DFT results

crystal  symmetry  case  method  remark  result
orthorhombic Ba$_{4}$Ti$_{2}$PtO$_{10}$  Cmce, orthorhombic  vanadium atom occupying a Ti lattice site, substituted fraction x = 1/4  PBE  -  net μ$_{spin}$ per cell 1 Bohr magnetons
rhombohedral Al$_{4}$Ga$_{3}$P$_{5}$As$_{2}$  R3m, rhombohedral  point defect Pb$_\text{Al}$ (site 4 of 4), doped with 25% lead  r²SCAN  doubtful: the moment doesn't fit the electron count, so bands are partly filled on this k-mesh  net μ$_{spin}$ per cell 0.759 Bohr magnetons; largest local magnetic moment (spin contribution) 0.154 Bohr magnetons
2H-MoS$_{2}$  P6$_{3}$/mmc, hexagonal  point defect Mo$_\text{S}^{0}$, 24-atom host supercell  LDA  -  net μ$_{spin}$ per cell 2 Bohr magnetons; largest local magnetic moment (spin contribution) 1.818 Bohr magnetons
Zn3CdSn2O8  Pm  neutral Zn vacancy (site 1 of 3), 28-atom cell  rev-vdW-DF2  -  net μ$_{spin}$ per cell 0.002 Bohr magnetons; largest local magnetic moment (spin contribution) 0.001 Bohr magnetons
tetragonal LiOH  P4/nmm, tetragonal  point defect Pb$_\text{Li}$, -1% biaxial strain in the (001) plane, 1/8 doping  PBE+D3(BJ)  doubtful  net μ$_{spin}$ per cell 0.938 Bohr magnetons
cubic ordered AlSb$_{0.75}$P$_{0.25}$  P$\bar{4}$3m, cubic  point defect Sb$_\text{i}^{0}$, 32-atom host supercell  PBEsol  doubtful  net μ$_{spin}$ per cell 0.497 Bohr magnetons; largest local magnetic moment (spin contribution) 0.085 Bohr magnetons
Mg2Cd4Se3Te3  P3m1  Sb substituting for Cd (site 2 of 4), 1 in 12  r²SCAN  -  net μ$_{spin}$ per cell 0.985 Bohr magnetons; largest local magnetic moment (spin contribution) 0.286 Bohr magnetons
ZrHfO4  I-4m2  Bi substituting for Hf, 1 in 5  vdW-DF-cx  -  net μ$_{spin}$ per cell 1 Bohr magnetons; largest local magnetic moment (spin contribution) 0.164 Bohr magnetons
BiSb$_{3}$Se$_{6}$  -  point defect Sn$_\text{Sb}$ (site 1 of 3) in a sheet, substituted fraction x = 1/6  PBEsol  doubtful: the moment doesn't fit the electron count, so bands are partly filled on this k-mesh  net μ$_{spin}$ per cell 0.775 Bohr magnetons; largest local magnetic moment (spin contribution) 0.109 Bohr magnetons
GaAl3PAs3  R3m  neutral Al-on-As antisite (next to 3 Al and 1 Ga), 32-atom cell  LDA  -  net μ$_{spin}$ per cell 0.004 Bohr magnetons; largest local magnetic moment (spin contribution) 0.000 Bohr magnetons
α-NaAlO2  R-3m  neutral Na vacancy, under +1.2% of biaxial strain in the (0001) plane (on the ordered crystal's own axes), 28-atom cell  PBE+rVV10L  -  net μ$_{spin}$ per cell 0.999 Bohr magnetons; largest local magnetic moment (spin contribution) 0.089 Bohr magnetons
tetragonal LuVS$_{4}$  I4$_{1}$/amd, tetragonal  point defect Mo$_\text{V}$, substituted fraction x = 1/6  PBEsol  doubtful: the moment doesn't fit the electron count, so bands are partly filled on this k-mesh  net μ$_{spin}$ per cell 0.597 Bohr magnetons; largest local magnetic moment (spin contribution) 0.199 Bohr magnetons
α-cristobalite SiO$_{2}$  -  point defect H$_\text{i}^{0}$, 24-atom host supercell  PBEsol  -  net μ$_{spin}$ per cell 1 Bohr magnetons
tetragonal ZnTe  I$\bar{4}$m2, tetragonal  point defect Cl$_\text{Te}$, 25% Cl-doped, under +1.2% (001) epitaxial strain  PBEsol  doubtful  net μ$_{spin}$ per cell 0.000 Bohr magnetons; largest local magnetic moment (spin contribution) 0.000 Bohr magnetons
MoSe$_{2}$  -  point defect Fe$_\text{Mo}$ in a sheet, doped with 25% iron  PW91  -  net μ$_{spin}$ per cell 2 Bohr magnetons; largest local magnetic moment (spin contribution) 2.023 Bohr magnetons
rhombohedral ZnSiO$_{3}$  R32, rhombohedral  point defect V$_\text{Zn}^{0}$, 40-atom host supercell  PBE  -  net μ$_{spin}$ per cell 1.946 Bohr magnetons; largest local magnetic moment (spin contribution) 0.193 Bohr magnetons